Calculated properties

The recoil ejection of HfCl4 from the surface of initially bare amorphous HfO$_{2}$, with O replaced by 2 Cl at 7.5 per nm² (kick along the outward normal to the entire HfCl$_{4}$ group with the ligands it shares with neighbours, 2 Hf–Cl and 1 Cl–Hf surface bonds, Hf 1.39 Å beneath the top atom, cell area 1.19 nm², 0 K) was studied in HSE06 on r²SCAN geometries (remark: not checked against measurements; a learned potential made the glass), where its unrelaxed removal energy of neutral HfCl$_{4}$ (all atoms fixed) equals 3.59 eV.